At the transition-state theory on r2SCAN+rVV10 (no better than guessing on published processes) level, the initial uptake of bis(cyclopentadienyl)ruthenium with no inhibitor on clean TiC(100) vs. a-SiO$_{2}$ with 4.1 OH/nm² (precursor at 10 Pa) (remark: this method missed its lab check on sticking probabilities; first steps on ideal surfaces, not a film's selectivity; one patch of a glass that a learned potential made; the slab has a lower form; this approach missed its lab check on selectivity) shows a log10 of the uptake rate on TiC(100) over that on SiO2 (150 °C) of 11.5, a log10 of the uptake rate on TiC(100) over that on SiO2 (250 °C) of 8.5 and a log10 of the uptake rate on TiC(100) over that on SiO2 (350 °C) of 6.4.